First-principles data

With r2SCAN and r2SCAN+rVV10, we obtain for CuAuAl2Te4 (I-4) a highest polar longitudinal optical phonon frequency of 329 cm^-1.
With r2SCAN+U, we obtain for AgCoPdO4 (Imma) an rms atomic displacement of silver per Cartesian direction at 0 K of 0.040 Å, an rms atomic displacement of cobalt per Cartesian direction at 0 K of 0.033 Å, an rms atomic displacement of palladium per Cartesian direction at 0 K of 0.030 Å and an rms atomic displacement of oxygen per Cartesian direction at 0 K of 0.050 Å.
Calculations on Ba2FeNbO6 (BFN) (P63/mmc) with r2SCAN+U yield an rms atomic displacement of barium per Cartesian direction at 0 K of 0.036 Å, an rms atomic displacement of iron per Cartesian direction at 0 K of 0.040 Å, an rms atomic displacement of niobium per Cartesian direction at 0 K of 0.031 Å and an rms atomic displacement of oxygen per Cartesian direction at 0 K of 0.059 Å.
With r2SCAN + SOC, we obtain for rucklidgeite (PbBi2Te4) (remark: The undoped crystal's own electrons and holes change the coefficient by 10 μV/K or more up to 10¹⁹ per cm³ at 300 K, up to 10²⁰ at 600 K and up to 10²⁰ at 900 K, and the second set's often at heavier doping and lower temperature too. Those values hang on the gap, and on giving electrons and holes the same relaxation time. r2SCAN usually makes a gap too narrow. HSE06 gives these bands a gap of 0.11 eV) a σaa/τ at zero doping and T = 300 K of 0.58 ×10¹⁸ per Ω m s, a σaa/τ at zero doping and T = 600 K of 3.4 ×10¹⁸ per Ω m s, a σaa/τ at zero doping and T = 900 K of 7.5 ×10¹⁸ per Ω m s, an intrinsic electrical conductivity in the c direction divided by the relaxation time at 300 K of 0.10 ×10¹⁸ per Ω m s, an intrinsic electrical conductivity in the c direction divided by the relaxation time at 600 K of 0.73 ×10¹⁸ per Ω m s and an intrinsic electrical conductivity in the c direction divided by the relaxation time at 900 K of 1.9 ×10¹⁸ per Ω m s.